## AlAtBr6 [#4]
r2SCAN+rVV10 results
volume per atom: 34.1 Å^3/atom

## CoPd2Pt2 [I4/mmm]
DFT-r2SCAN results
minimum cobalt–platinum bond distance d_min: 2.62 Å
Pd–Pd nearest-neighbor distance: 2.72 Å

## Mg2MnPd8 [#12]
DFT-r2SCAN results
net magnetic moment μ: 0.00 μB per atom

## MgSnN2 [#33]
DFT-r2SCAN results
5s-projected electron count per Sn site in the occupied bands: 1.0
occupied Sn 5s band centre relative to the VBM: -7.99 eV
5p-projected electron count per Sn site in the occupied bands: 1.2
occupied Sn 5p band centre relative to the VBM: -3.04 eV
2p-projected electron count per N site in the occupied bands: 4.6
occupied N 2p band centre relative to the VBM: -1.95 eV